Computed values

unsupported (101) nanosheet comprising 6 cationic layers of t-Hf<sub>0.5</sub>Zr<sub>0.5</sub>O<sub>2</sub> (P42/nmc), indexed on a 3.6 × 3.6 × 5.2 Å cell, Hf and Zr in alternate planes, bare, doped with 1 Ge for Hf per 45 Å² cell, dopants in the outermost cation layer by one-shot HSE06 on r²SCAN+rVV10 orbitals and geometries (remark: the same calculation in r2SCAN+rVV10 missed its lab check) → segregation energy from the film's middle (negative if favorable) 0.048 eV per Ge
a free-standing (001) film of 6 cation layers cut from polar orthorhombic (Pca21) ZrO2, polar axis c, 1×2 cell, with 2 × (OH⁻ added on the positive face and H⁺ added on the negative face), doped with 1 Ge for Zr per 53 Å² cell, dopants in the outermost cation layer at the polarization's negative face by PBEsol on r²SCAN+rVV10 geometries (remark: the same calculation in r2SCAN+rVV10 missed its lab check) → segregation energy from the film's middle (negative if favorable) -1.398 eV per Ge